DFT results

AlH3(NMe3) adsorbed on bare NiSi(010), in the setting Pnma, whose b is the shortest axis, coverage 0.89 per nm², intact by r2SCAN+rVV10 (remark: the thin slab distorts; the surface is metastable, as it has a lower form; at best metastable, as a reacted form is lower in r2SCAN+rVV10) → length of the shortest adsorbate-to-surface Al-Si bond 2.65 angstrom, length of the shortest adsorbate-to-surface Al-Ni bond 2.30 angstrom, length of the shortest adsorbate-to-surface H-Si bond 1.64 angstrom, length of the shortest adsorbate-to-surface H-Ni bond 1.60 angstrom, largest Δd(Al-H) on adsorption 0.184 angstrom, largest Δd(Al-N) on adsorption -0.033 angstrom